{"formula": "Ir", "sg": "No. 225", "case": "hydrogen atoms inserted at random interstitial positions, 12.0 defects per 100 lattice sites, static lattice, directionally averaged", "xc": "r2SCAN + Kubo-Greenwood on PBEsol geometries", "remark": "not checked against measurements; spin-orbit coupling, which is left out, would probably raise it", "residual (zero-temperature) resistivity [μΩ·cm]": 2.6, "specific residual resistivity of the defects ρ0/c [μΩ cm per % of sites]": 0.22}
{"formula": "AlAs", "sg": "No. 216", "case": "Cd_Al at the (110) APB, translated along the interface relative to the ideal geometry, total charge -1", "xc": "r2SCAN meta-GGA", "nearest-neighbour distance of Cd at the site closest to the fault plane [Å]": 2.511, "distance between Cd and its closest neighboring atom, far from the fault [Å]": 2.593}
{"formula": "(2×1) phase of Br-covered Si(001)", "case": "reaction H(g) + Br* → HBr(g) (abstraction by a radical) at a surface Si atom, 2.36 nm² simulation cell", "xc": "HSE06-D3(BJ)//r2SCAN+rVV10 with a ωB97M-V cluster correction", "remark": "r2SCAN+rVV10 missed its lab check on barriers", "activation barrier relative to the adsorbed state [eV]": 0.33, "ETS relative to separated reactants [eV]": 0.33, "Ea,rev (from adsorbed products) [eV]": 0.87, "overall energy barrier including desorption (largest rise from any state to a later one) [eV]": 0.33}
{"formula": "TiN", "sg": "No. 225", "case": "iron interstitial defect", "xc": "PBEsol on r2SCAN geometries", "remark": "not checked against measurements", "Fe defect formation energy (reference: elemental bulk Fe) [eV]": 6.37}
{"formula": "Ir(EtCp)(cod) adsorbed on Al/Ir-terminated IrAl(110)", "case": "cod: 1,5-cyclooctadiene", "xc": "detailed balance with unit sticking on rev-vdW-DF2", "remark": "this method missed its lab check on binding energies", "log10(k_des/s⁻¹) at 200 °C": 7.9, "log10(k_des/s⁻¹) at 300 °C": 9.6, "log10(k_des/s⁻¹) at 400 °C": 10.8}
{"formula": "amorphous 3:1:1 indium-gallium-zinc oxide", "case": "O atom (bonded to 3 In and 1 Ga; 3.04 Å from the defect) at interstitial H (charge +1; as a hydroxyl; nearest metals In at 2.6 Å, In at 2.6 Å, In at 2.8 Å, In at 2.9 Å and In at 3.1 Å)", "xc": "r2SCAN meta-GGA", "remark": "not checked against measurements; a learned potential made the glass; without the cell's charged background, about 0.2 eV higher per unit of positive charge; with the core hole its sign may differ", "O 1s binding energy shift in the initial-state approximation, relative to the O mean in the pristine film [eV]": 0.09, "defect-induced initial-state shift in the O 1s binding energy of the same atom [eV]": 0.06}
{"formula": "isolated neutral P–Sb diatomic system", "case": "lowest-energy electronic solution found, interaction potential in units of the bare nucleus–nucleus Coulomb energy", "xc": "scalar-relativistic r2SCAN", "remark": "not checked against measurements; the basis may hold a barely bound electron too tightly", "screening function Φ(R = 0.4 Å)": 0.0956}
{"formula": "Co(CO)3(NO)(ads) → Co(CO)3(ads) + NO(ads) on CoSi2(111) (Si termination, Si precoverage 16.1 nm⁻²)", "case": "periodic surface cell of 1.12 square nanometres", "xc": "rev-vdW-DF2", "d(Co–N) at the transition state for the bond being cleaved [Å]": 2.58, "modulus of the imaginary harmonic frequency of the transition structure on a rigid slab [cm⁻¹]": 100, "net charge on the adsorbate at the saddle point (Bader partitioning) [e]": -1.60, "zero-point energy correction to the forward activation energy [eV]": -0.05}
{"formula": "antimony atom replacing sulfur in a free-standing 1T-SnS2 monolayer", "xc": "HSE06 hybrid DFT", "remark": "such sites, shapes and spins missed their lab check", "N_↑ − N_↓ (q = 0) [Bohr magnetons]": 1, "shortest Sb–Sn interatomic distance at charge 0 [Å]": 2.84, "Bader (QTAIM) charge of the Sb atom, q = 0 [e]": -0.01, "N_↑ − N_↓ (q = -1) [Bohr magnetons]": 0.0, "shortest Sb–Sn interatomic distance at charge -1 [Å]": 2.82, "Bader (QTAIM) charge of the Sb atom, q = -1 [e]": -0.09}
{"formula": "GaN", "sg": "P63mc", "case": "S on N's site at the threading edge (a-type) dislocation, Burgers vector 1/3⟨11-20⟩, line along [0001], glide plane (1-100), core structure: 5/7 ring, one defect per 10.4 Å of line", "xc": "r2SCAN meta-GGA", "distance between S and its closest neighboring atom at the core, charge +1 [Å]": 2.32, "Löwdin atomic charge of S at the dislocation core (defect charge state +1) [e]": -0.13, "separation between the most favourable binding site and the centre of the dislocation core in charge state +1 [Å]": 3.6, "Voronoi excess volume, before segregation, of its most favourable core site at charge +1 [%]": 18.4}
{"formula": "intermediate in the aqueous cleavage of the Si-N bond of Si(NHSiH3)3-NH2 (a cluster model of silicon nitride) by acid hydrolysis with H3O⁺", "case": "3 further explicit waters, etchant at 1 mol/L, associative path; at this point: adduct", "xc": "B3LYP-D4/C-PCM", "Si–N distance to the leaving group [Å]": 1.990, "Si-O bond length (entering group) [Å]": 1.919, "angle between the newly bound group and the leaving group at the reaction center [deg]": 177}
{"formula": "ruthenium replacing one host atom in the outermost plane of the titanium (0001) surface", "xc": "r2SCAN+rVV10 on rescaled rev-vdW-DF2 geometries", "remark": "the same calculation in rev-vdW-DF2 missed its lab check on pure metals; magnetic, but relaxed without spin", "substitution energy of Ru for Ti relative to bulk Ru and bulk Ti [eV]": -1.06, "E_seg (vs. equivalent site 4.5 Å deep, negative when this site is preferred) [eV]": -0.56}
{"formula": "isolated neutral Ni–Lu diatomic system", "case": "lowest electronic state found, classical scattering, repulsive part of the potential, vs. center-of-mass energy", "xc": "scalar-relativistic LDA", "remark": "not checked against measurements", "transport cross section at 100 eV [Å²]": 3.87, "transport cross section at 300 eV [Å²]": 2.57, "transport cross section at 1000 eV [Å²]": 1.53, "transport cross section at 3000 eV [Å²]": 0.857}
{"formula": "atomic O adsorbed on hydroxylated monoclinic ZrO2(-111), with 4.5 bridging OH per nm²", "case": "coverage 0.75 per nm²", "xc": "RPA+rSE@PBEsol//r2SCAN+rVV10", "remark": "not checked against measurements; a bond of the surface opens", "electronic adsorption energy ΔE_ads, exothermic negative [eV]": -2.58}
{"formula": "step from cyclo[C(CHCH)CHCHCHCHCH]* and O* (initial state) to cyclo[C(CHC)CHCHCHCHCH]* and OH* (final state) on the Ru(0001) facet", "xc": "r2SCAN+rVV10//rev-vdW-DF2", "remark": "the same calculation in rev-vdW-DF2 missed its lab check", "activation energy relative to the separately adsorbed reactants [eV]": 1.57}
{"formula": "Zr2Ni2Sn", "sg": "No. 127", "xc": "TASK", "remark": "not checked against measurements; the lattice has imaginary phonons at 295 K in one or more functionals", "combined area of the spin-up and spin-down Fermi surfaces [Å⁻²]": 18.0, "mean Fermi velocity vF [×10⁵ m/s]": 5.08, "N(EF) [states/(eV atom)]": 0.401}